First-principles data

| crystal | case | method | highest harmonic vibrational frequency [cm-1] |
|---|---|---|---|
| aqueous species In(CH2N5)(CH3N5)(OH)(H2O)3⁺ | octahedral, singlet, ligand bound by 2 ring N, protonated at ring N; ligand, in any protonation state: 5-aminotetrazolate | B3LYP-D4/C-PCM with no outer waters | 3807 |
| SnCl3(OH)3²⁻ (aq) | octahedral, spin multiplicity 1 | B3LYP-D4/C-PCM with no outer waters | 3793 |
| aqueous species Co(C4H5O6)(H2O)4⁺ | octahedral, quartet, ligand bound by 1 alcohol OH and 1 carboxyl O, protonated at alcohol O, carboxyl O and coordinated alcohol O; ligand, in any protonation state: L-tartrate | B3LYP-D4/C-PCM with no outer waters | 3831 |
| aqueous [Y(NO3)(H2O)7]²⁺ | capped square antiprismatic, singlet, ligand bound by 2 O; ligand, in any protonation state: nitrate | B3LYP-D4/C-PCM with no outer waters | 3840 |
| neutral complex [VO2Cl(H2O)3] in water | distorted octahedral, S = 0 | B3LYP-D4/C-PCM with no outer waters | 3834 |
| aqueous [Cu(NO3)2(H2O)4] | octahedral, doublet, ligand bound by 2 O; ligand, in any protonation state: nitrate | B3LYP-D4/C-PCM with no outer waters | 3838 |
| [Cr(NH3)(OH)(H2O)4]²⁺ in aqueous solution | octahedral, S = 3/2 | B3LYP-D4/C-PCM with no outer waters | 3804 |
| [Ce(OH)(H2O)7]²⁺ in aqueous solution | dodecahedral, doublet | B3LYP-D4/C-PCM with no outer waters | 3869 |
| [Ni(H2O)6]²⁺ in aqueous solution | octahedral triplet, two unpaired electrons | B3LYP-D4/C-PCM with no outer waters | 3821 |
| neutral complex [Co(S2O3)(H2O)5] in water | octahedral, quartet, ligand bound by 1 S; ligand, in any protonation state: thiosulfate | B3LYP-D4/C-PCM with no outer waters | 3828 |
| aqueous species Ag(NH2OH)(H2O)3⁺ | roughly seesaw, singlet, ligand bound by 1 amine N, protonated at O on N; ligand, in any protonation state: hydroxylamine | B3LYP-D4/C-PCM with no outer waters | 3845 |
| aqueous C2H6NO⁻ | singlet; ligand, in any protonation state: ethanolamine | B3LYP-D4/C-PCM with no outer waters | 3540 |
| NH3 molecule in water | singlet | B3LYP-D4/C-PCM with no outer waters | 3576 |
| aqueous species Co(NO2)(H2O)4⁺ | distorted octahedral, quartet, ligand bound by 2 O; ligand, in any protonation state: nitrite | B3LYP-D4/C-PCM with no outer waters | 3826 |
| aqueous [Cd(H2O)7]²⁺ | capped trigonal prismatic, singlet | B3LYP-D4/C-PCM with no outer waters | 3836 |
| aqueous [Fe(NH2OH)(H2O)5]²⁺ | octahedral, quintet, ligand bound by 1 O on N, protonated at amine N; ligand, in any protonation state: hydroxylamine | B3LYP-D4/C-PCM with no outer waters | 3832 |